Calculations on the decomposition of surface-bound CH₃OH to surface-bound CH₂OH and H on Rh(111) with 3.0 coadsorbed CH₂CHCH₂ per nm² (1.01 nm² cell) with RPBE//rev-vdW-DF2 yield a reverse Ea relative to isolated adsorbed products of 0.62 eV.